{"formula": "SnSi3O8", "sg": "P1", "xc": "hybrid DFT (HSE06)", "calculated band gap Eg [eV]": 5.72}